Calculated properties

Within r²SCAN+rVV10, PbGe8C7 (space group #156) (remark: doubtful: the cells may differ in a second way, such as a distortion that only some of them made, so their differences needn't come from the stated change) is found to have a ρ_calc of 6.272 g/cm3 and a cell parameter along the c axis of 27.21 angstrom.
Within r2SCAN, Ga2CuZnSc4 (space group #123) is found to have a density of electronic states g(E) within roughly 0.2 eV on either side of the Fermi level of 0.662 states/eV per atom.
wurtzite aluminum nitride (space group #186) (+3% [1-100]/[11-20] shear strain) was studied in HSE06+BSE, where its n(589 nm) with excitonic effects equals 2.228. Experiment gives unstrained AlN (P63mc) a refractive index of 2.1 (infrared).
thallium antimony telluride (TlSbTe2) (space group #160) was studied in HSE06, where its calculated E_gap equals 0.6 eV.
Within HSE06, Fe2Sr3O4Cl2 (space group #139) (remark: doubtful: the run may have ended in a false, metastable or unconverged electronic or spin state) is found to have a density of electronic states g(E) within roughly 0.4 eV on either side of the Fermi level of 0.081 states/eV per atom and a spin polarization around the Fermi energy of -99.99 %.
Sn3TiS6Se2 (space group #5) (under biaxial strain of +0.8% in the (100) plane) was studied in r2SCAN, where its lattice parameter along the a axis equals 12.59 angstrom, its unit-cell parameter b equals 7.453 angstrom, its cell parameter along the c axis equals 7.450 angstrom, its ρ_calc equals 4.356 g/cm3, its average distance from each atom to its closest neighbor equals 2.521 angstrom and its smallest first-neighbour distance of sulfur equals 2.395 angstrom.
Within SevenNet-l3i5 (machine-learned potential), ordered ScAs0.5Sb0.5 (space group #227) is found to have a bulk elastic modulus of 70 GPa.
Within PBEsol, BaRhSeO6 (space group P312) is found to have a spin polarization around the Fermi energy of -74.77 % and a maximum local spin moment of 0.533 μB.